| Compound | Case | Theory | Remark | Log10 of the uptake rate on W(110) over that on SiO2 (150 °C) |
|---|---|---|---|---|
| bare W(110) vs. a-SiO2 (4.1 OH/nm²) | initial uptake of HfCl4 after the inhibitor trimethoxy(propyl)silane (100 Pa; a layer with a one-molecule gap in each cell wherever it stays), P_prec = 10 Pa | transition-state theory on rev-vdW-DF2//r²SCAN+rVV10 (no better than guessing on published processes) | this method missed its lab check on sticking probabilities; first steps on ideal surfaces, not a film's selectivity; one patch of a glass that a learned potential made; the slab has a lower form; this approach missed its lab check on selectivity | 0.1 |